Simulation summary

monoclinic ZrO2 (P21/c), Ca on Zr's site next to Y on Zr's site
functional: hybrid DFT (HSE06)
remark: the host may rearrange around Ca_Zr–Y_Zr(0); the host may rearrange around Ca_Zr(0)
binding energy (Ca_Zr[0] + Y_Zr[0] ⇌ (Ca_Zr–Y_Zr)[0], positive means attraction): 0.82 eV

HfO2 (hafnia) (Pca2_1), (La_Hf + La_Hf) complex
functional: PBE0
remark: the host may rearrange around La_Hf–La_Hf(+2); the host may rearrange around La_Hf(+1)
binding energy (La_Hf[+] + La_Hf[+] ⇌ (La_Hf–La_Hf)[2+], positive means attraction): 0.42 eV

alpha-aluminum oxide, (La_Al + Zr_Al) complex
functional: hybrid DFT (HSE06)
binding energy (La_Al[2+] + Zr_Al[+] ⇌ (La_Al–Zr_Al)[3+], positive means attraction): -0.23 eV
binding energy (La_Al[+] + Zr_Al[+] ⇌ (La_Al–Zr_Al)[2+], positive means attraction): 0.06 eV
binding energy (La_Al[0] + Zr_Al[+] ⇌ (La_Al–Zr_Al)[+], positive means attraction): 0.37 eV
binding energy (La_Al[0] + Zr_Al[0] ⇌ (La_Al–Zr_Al)[0], positive means attraction): 0.39 eV
binding energy (La_Al[0] + Zr_Al[−] ⇌ (La_Al–Zr_Al)[−], positive means attraction): 0.76 eV

HfZrO4 (HZO) (Pc), (La_Hf + Y_Hf) complex, an ordered alloy
functional: PBE0
remark: the host may rearrange around La_Hf–Y_Hf(+2); the host may rearrange around La_Hf(+1); the host may rearrange around Y_Hf(+1)
binding energy (La_Hf[+] + Y_Hf[+] ⇌ (La_Hf–Y_Hf)[2+], positive means attraction): 0.84 eV